Simulation summary

PBE predicts that LiVO2 (I41/amd) (+2.4% uniaxial strain along [110]) has a V/N of 8.9 A^3/atom.